DFT results

Calculations on tetragonal Hf2ZrInB (P4/mmm, #123) with r2SCAN yield an absorption cross section per particle volume (C_abs/V) for a small sphere immersed in water, 400 to 700 nm of 7.0 μm²/μm³ and an absorption cross section per particle volume (C_abs/V) for a small sphere immersed in water, 700 to 1350 nm of 2.5 μm²/μm³.

With r2SCAN, we obtain for CaPdGaGe2 (I4mm) an absorption cross section per particle volume (C_abs/V) for a small sphere immersed in water, 400 to 700 nm of 20 μm²/μm³ and an absorption cross section per particle volume (C_abs/V) for a small sphere immersed in water, 700 to 1350 nm of 3.6 μm²/μm³.

Calculations on rhombohedral Mg2CuZn3 (R-3m, #166) with r2SCAN yield an absorption cross section per particle volume (C_abs/V) for a small sphere immersed in water, 400 to 700 nm of 8.8 μm²/μm³ and an absorption cross section per particle volume (C_abs/V) for a small sphere immersed in water, 700 to 1350 nm of 2.7 μm²/μm³.

Calculations on orthorhombic Ti2As (Pnma, #62) with r2SCAN yield an absorption cross section per particle volume (C_abs/V) for a small sphere immersed in water, 400 to 700 nm of 15 μm²/μm³ and an absorption cross section per particle volume (C_abs/V) for a small sphere immersed in water, 700 to 1350 nm of 5.2 μm²/μm³.

With r2SCAN, we obtain for tetragonal Ta2Pd9Au (P4/mmm, #123) an absorption cross section per particle volume (C_abs/V) for a small sphere immersed in water, 400 to 700 nm of 9.0 μm²/μm³ and an absorption cross section per particle volume (C_abs/V) for a small sphere immersed in water, 700 to 1350 nm of 2.4 μm²/μm³.

Calculations on tetragonal CaTi2Ir3 (P4/mmm, #123) with r2SCAN yield an absorption cross section per particle volume (C_abs/V) for a small sphere immersed in water, 400 to 700 nm of 10 μm²/μm³ and an absorption cross section per particle volume (C_abs/V) for a small sphere immersed in water, 700 to 1350 nm of 4.3 μm²/μm³.

With r2SCAN, we obtain for Mg2PdCuGa4 (Amm2) an absorption cross section per particle volume (C_abs/V) for a small sphere immersed in water, 400 to 700 nm of 11 μm²/μm³ and an absorption cross section per particle volume (C_abs/V) for a small sphere immersed in water, 700 to 1350 nm of 4.2 μm²/μm³.

Calculations on tetragonal Y2RuIr3Ge4 (P-4m2, #115) with r2SCAN yield an absorption cross section per particle volume (C_abs/V) for a small sphere immersed in water, 400 to 700 nm of 18 μm²/μm³ and an absorption cross section per particle volume (C_abs/V) for a small sphere immersed in water, 700 to 1350 nm of 6.5 μm²/μm³.

With r2SCAN, we obtain for cubic Y4Ru7Ge6 (Im-3m, #229) an absorption cross section per particle volume (C_abs/V) for a small sphere immersed in water, 400 to 700 nm of 12 μm²/μm³ and an absorption cross section per particle volume (C_abs/V) for a small sphere immersed in water, 700 to 1350 nm of 4.4 μm²/μm³.

With r2SCAN, we obtain for tetragonal Ti2FeAu (P4/mmm, #123) an absorption cross section per particle volume (C_abs/V) for a small sphere immersed in water, 400 to 700 nm of 14 μm²/μm³ and an absorption cross section per particle volume (C_abs/V) for a small sphere immersed in water, 700 to 1350 nm of 6.2 μm²/μm³.

Calculations on rhombohedral InGaO2 (R-3m, #166) with r2SCAN yield an absorption cross section per particle volume (C_abs/V) for a small sphere immersed in water, 400 to 700 nm of 11 μm²/μm³ and an absorption cross section per particle volume (C_abs/V) for a small sphere immersed in water, 700 to 1350 nm of 3.0 μm²/μm³.

Calculations on MnFe2CuN (P4/mmm) with r2SCAN yield an absorption cross section per particle volume (C_abs/V) for a small sphere immersed in water, 400 to 700 nm of 15 μm²/μm³ and an absorption cross section per particle volume (C_abs/V) for a small sphere immersed in water, 700 to 1350 nm of 6.3 μm²/μm³.